Calculated properties

Within DFT-r2SCAN, an In atom (bonded to 6 O; 2.60 Å from the defect) at interstitial H (charge +1; as a hydroxyl; nearest metals Zn at 2.3 Å, Zn at 2.3 Å, In at 2.6 Å, Ga at 2.8 Å and In at 3.0 Å) in amorphous In-Ga-Zn oxide (In:Ga:Zn = 2:1:1) (remark: such values missed their lab check, which had only other elements; a learned potential made the glass) is found to have a ¹¹⁵In NQCC (C_Q) of -209 MHz and an EFG asymmetry parameter η of 0.74.
single Sc atom on suspended single-layer 1H-WSe$_{2}$ with one V_Se in the top face (TS for passing through the sheet) was studied in r2SCAN+rVV10, where its out-of-plane position relative to the sheet center plane equals -0.84 Å, its Q$_{B}$(Sc) equals 1.50 e, its Hirshfeld-partitioned spin magnetization on Sc equals 0.19 μ_B, its net spin moment equals 1 μ_B, its shortest Sc–Se interatomic distance equals 2.37 Å and its shortest Sc–W interatomic distance equals 2.59 Å.
the third intermediate in the aqueous cleavage of the Si-O bond of Si(OSiH3)3-OH (a cluster model of SiO2) by HF with H3PO4 (3 further explicit waters, etchant at 1 mol/L, its parts already together, associative path; at this point: adduct) was studied in ωB97M-V/SMD//B3LYP-D4, where its Si(central)–O(leaving) Wiberg index equals 0.33, its IAO net charge q(Si) of the central atom equals 1.92 e, its IAO atomic charge on the departing O atom equals -0.68 e and its bond order (Wiberg) of the new Si–F linkage equals 0.53.
A surface O atom (bonded to 2 H and Al; donating an H bond to Cl, donating an H bond to O; 0.1 Å above the adsorbate-free surface's top heavy atom) beside reacted SiCl4 (split into Cl3Si (on O) and Cl (with no bond to the surface)) on AlN(10-10), with one OH on each top Al and one H on each top N (coverage 1.08 per nm²) was studied in r2SCAN ΔSCF on r2SCAN+rVV10 geometries (remark: its lab check passed, but had no case like this; the surface is metastable, as it has a lower form; other products may be lower), where its O 1s binding energy (referenced to the vacuum level of the adsorbate-free surface, calibrated to one measured line) equals 538.40 eV.
tungsten at the sigma-3 (110) CSL twist boundary of body-centred cubic Mo (A = 0.84 nm² per solute) was studied in RPBE (remark: only its sign in r2SCAN was checked against measurements), where its Rice-Wang change in cleavage work per impurity atom (negative when embrittling), impurity at its minimum-energy site on either cleaved surface equals 0.00 eV.
A hydrogen interstitial in α-aluminum oxide (R$\bar{3}$c) (charge +1, C1 symmetry, local vibrational mode: the 2nd highest of 3, a bend or wag of H across its bond to O) was studied in DFT-r2SCAN, where its fraction of the mode's kinetic energy localized on the defect's H atom equals 0.95 and its polar angle θ of the displacement relative to c (defect H) equals 53 degrees.
gaseous TeO3⁻ (doublet, anion of: tellurium trioxide) was studied in ωB97X-D3(BJ), where its centre-to-ligand Te–O distance equals 1.817 Å and its bond angle ∠(O–Te–O) equals 111 degrees.
An O atom (bonded to 2 In and 1 Ga; 2.53 Å from the defect) at interstitial H (charge -1; as a hydroxyl; nearest metals Ga at 2.4 Å, Zn at 2.5 Å, Ga at 3.1 Å, Ga at 3.6 Å and Zn at 3.6 Å) in underdense amorphous InGaZnO$_{4}$ of density 5.24 g/cm³ was studied in DFT-r2SCAN (remark: such values missed their lab check; a learned potential made the glass; it may ionize in a larger cell; metals trap two of the electrons, and in HSE06 such forms are almost never as stable as charge +1; includes a lasting rearrangement of the glass), where its ¹⁷O quadrupole coupling constant (C_Q) equals -5.10 MHz and its EFG asymmetry parameter η equals 0.78.
Within DFT-PBEsol, the band of the scissor of SiH2 bonded to C and Ge (one mode per cell) at the reacting site after the step SiH3CH3(g) → SiH2CH3* + H* (at neighbouring atoms of two dimers in one row (bare Si and bare Ge)) on clean Si(001)-2×1 (2.4 nm² cell) (remark: the product may have lower forms) is found to have a band position (harmonic approximation) of 887 cm-1.
Mn replacing Ni at a (110) twin boundary in NiSi (MnP-type) (solute coverage of 1.47 nm⁻²) was studied in r2SCAN + Landauer transport (remark: this method missed its lab check on pure metals' clean boundaries; the functionals differ widely on the added resistance; what a magnetic solute adds depends strongly on the functional; the functionals differ on the solute's moment; may not be converged), where its spin-up resistance-area product equals 2.47 fΩ m² and its spin-down resistance-area product equals 2.78 fΩ m².
Within ωB97X-D3(BJ), the prereaction complex for the ligand exchange TaF$_{5}$(g) + SiH$_{2}$Cl$_{2}$(g) → TaHF$_{4}$(g) + SiHCl$_{2}$F(g) (singlet state) is found to have an entropy with respect to the infinitely separated reactants (298 K, 1 bar) of -147.8 J/(mol K), a Ta···Cl separation in the additional bonding contact between the reactants of 2.73 Å, a Mayer bond order for the additional inter-reactant Ta-Cl bond of 0.31 and a total Hirshfeld charge of the reactant 1 fragment of -0.19 e.
Within DFT-r2SCAN, an O atom (bonded to 3 In and 1 Zn; 3.16 Å from the defect) at interstitial H (charge +1; as a hydroxyl; nearest metals Zn at 2.4 Å, In at 2.5 Å, Zn at 2.6 Å, In at 2.7 Å and Zn at 2.7 Å) in amorphous In-Zn-O with In:Zn = 1:1 (remark: such values missed their lab check; a learned potential made the glass; includes a lasting rearrangement of the glass) is found to have a ¹⁷O quadrupole coupling constant (C_Q) of 1.76 MHz and an EFG asymmetry parameter η of 0.13.
Within ωB97M-V//ωB97X-D3(BJ), the gas-phase dissociative ionization e⁻ + HfCl3(NC4H8) → HfCl3 + NC4H8⁺ (rearranged) + 2 e⁻ (ligand: pyrrolidino) (remark: not checked against measurements) is found to have a 0 K thermochemical threshold energy of 9.38 eV.
the reaction HF* + O* → OH* + F* on Ir(211) was studied in harmonic transition-state theory on RPBE//rev-vdW-DF2, where its base-10 logarithm of the per-site forward rate constant in s⁻¹ at 200 °C and unit coverages equals 9.5, its base-10 logarithm of the per-site forward rate constant in s⁻¹ at 300 °C and unit coverages equals 9.7, its base-10 logarithm of the per-site forward rate constant in s⁻¹ at 400 °C and unit coverages equals 9.9 and its lg(k$_{rev}$/s⁻¹) at 300 °C, site-normalised, unit coverages equals 7.3.
Within PBE0-D3(BJ)//ωB97X-D3(BJ), an intermediate of the gas-phase ligand exchange Co(tmeda)Cl2 + BH3 → CoH(tmeda)Cl + BH2Cl (quartet, with both the old and the new bonds; tmeda: tetramethylethylenediamine) (remark: not checked against measurements) is found to have a relative enthalpy at 298 K (vs. separated reactants) of -82.5 kJ mol⁻¹.
Within DFT-HSE06, a copper interstitial in ceria (cerium dioxide) (Δμ$_{i}$ = 0 for all elements, relative to the elemental phases) (remark: a lower state may be missing; not checked against measurements) is found to have a formation energy with the Fermi level at midgap of 1.50 eV, a most stable charge state with the Fermi level at midgap of 1 e, a ΔE$_{f}$(q = +3) with the Fermi energy at the VBM of -2.66 eV, a ΔE$_{f}$(q = +2) with the Fermi energy at the VBM of -2.04 eV and a ΔE$_{f}$(q = +1) with the Fermi energy at the VBM of -0.31 eV.